crystal & space group & system & method & remark & result \\
\hline
Rh interstitial in a-LaAlO$_{3}$ & - & Fermi level at mid-gap & DD-PBE0 on r2SCAN geometries & not checked against measurements; a learned potential made the glass & lowest-energy charge state 1 e \\
gallium(III) phosphide & F$\bar{4}$3m & C_P at the P core of the 30° Shockley partial dislocation, Burgers vector 1/6⟨112⟩, line along ⟨110⟩, glide plane (111), core structure: glide set, with its core atoms paired along the line, one defect per 15.4 Å of line & HSE06 on r2SCAN geometries & not checked against measurements & thermodynamically stable defect charge state at the core, midgap Fermi level -1 e; most stable charge state in the bulk with the Fermi level at mid-gap -1 e \\